DFT results

When TaNbS2Se2 [P3m1] is calculated with PBE+D3(BJ), the atomic volume is 20.1 A^3/atom. When Co2FePd [P4mm, #99] (+3.6% biaxial strain parallel to (110), zero out-of-plane strain) is calculated with PBEsol, the near-Fermi-level density of states (DOS, window half-width ≈ 0.2 eV) is 0.937 states/eV per atom, the avg. Fermi velocity vF is 3.170 10⁵ m/s, the spin polarization around the Fermi energy is -63.61 % and the max. atomic spin moment ms is 2.930 μB.